1. the reaction H2O2* → OOH* + H* on Mo(110) precovered with 10.7 O per nm², 1.12 nm² cell: r²SCAN+rVV10//rev-vdW-DF2 (remark: the same calculation in rev-vdW-DF2 missed its lab check on clean surfaces' barriers; the layer has a lower arrangement that the search missed; any barrier to entering the layer is left out; only an estimate, as no saddle converged) energy of the transition state relative to the gas-phase reactant -0.11 eV
2. RhCl(PF3)2* → Rh(PF3)2* + Cl* on Rh(111) precovered with 15.9 Zn/nm², 1.57 nm² cell: RPBE//rev-vdW-DF2 energy of the transition state relative to the gas-phase reactant -1.09 eV, energy of the transition state less that on the clean surface, both relative to the gas 0.52 eV
3. surface reaction (CH3)2NNH2_ads → CH3N(CH2)NH2_ads + H_ads on Ru(0001) with 2.9 × 10¹⁴ cm⁻² of preadsorbed CH2CHCH2, 1.02 nm² cell: RPBE//rev-vdW-DF2 (remark: any barrier to entering the layer is left out) energy of the transition state relative to the gas-phase reactant 1.53 eV
4. reaction AlH3(N(CH3)3)* → AlH2(N(CH3)3)* + H* on Al-terminated Al3Ti(110) precovered with 7.1 Br per nm², 1.4 nm² cell: r²SCAN+rVV10//rev-vdW-DF2 (remark: the same calculation in rev-vdW-DF2 missed its lab check on clean surfaces' barriers; the layer has a lower arrangement that the search missed; the surface itself rearranges; the layer rearranges into a higher form than its reference, and a lower one may exist; the search may have missed a lower arrangement of the layer; may include a further rebuilding of the surface) energy of the transition state relative to the gas-phase reactant -1.13 eV
5. reaction SiHCl3* → SiHCl2* + Cl* on Si-terminated NbSi2(10-12) precovered with 3.9 CH3O per nm², 1.53 nm² cell: r²SCAN+rVV10//rev-vdW-DF2 (remark: the same calculation in rev-vdW-DF2 missed its lab check on clean surfaces' barriers; the path may rise further; only an estimate, as no saddle converged) energy of the transition state relative to the gas-phase reactant -0.07 eV
6. SiH3CH3* splitting into CH3* and SiH3* on the (112) facet of tetragonal MoSi2, Si-terminated, with 5.6 I per nm² preadsorbed, 1.24 nm² cell: RPBE//rev-vdW-DF2 (remark: the barrier may be far too high, as the path may not begin at the reactant's lowest pose; the surface itself rearranges; the layer rearranges into a higher form than its reference, and a lower one may exist; the search may have missed a lower arrangement of the layer) energy of the transition state relative to the gas-phase reactant 3.47 eV
7. the reaction Al(C2H5)3* → Al(C2H5)2* + C2H5* on Al/Sc-terminated Al3Sc(111) precovered with 2.5 (Cp) per nm², 2.03 nm² cell: optB88-vdW//rev-vdW-DF2 (remark: the same calculation in rev-vdW-DF2 missed its lab check on clean surfaces' barriers; any barrier to entering the layer is left out) energy of the transition state relative to the gas-phase reactant -0.86 eV
8. elementary step WOCl4* → WOCl3* + Cl* on tetragonal WSi2(112) (Si termination) with CH3 pre-adsorbed at 4.8 per nm², 1.24 nm² cell: optB88-vdW//rev-vdW-DF2 (remark: the same calculation in rev-vdW-DF2 missed its lab check on clean surfaces' barriers; the surface itself rearranges; the layer rearranges into a higher form than its reference, and a lower one may exist; DFT didn't follow the whole path) energy of the transition state relative to the gas-phase reactant 0.52 eV